formula, space group, experimental value, theory, result
bismuth cobalt vanadium oxide BiCoVO5, P-1, -, HSE06, largest absolute integrated magnetization in any Co atomic sphere 2.61 Bohr magnetons
thallium manganese chloride TlMnCl3, Pnma, "TlMnCl3 (phase not stated): ordered moment 4.7 μB (for Mn, 4.2 K, neutron diffraction)", HSE06, largest absolute integrated magnetization in any Mn atomic sphere 4.45 Bohr magnetons
francium vanadium chloride Fr2VCl5, P4/mmm, -, HSE06, largest absolute integrated magnetization in any V atomic sphere 1.76 Bohr magnetons
manganese tin oxide Mn5SnO8, I-4m2, -, HSE06, largest absolute integrated magnetization in any Mn atomic sphere 3.97 Bohr magnetons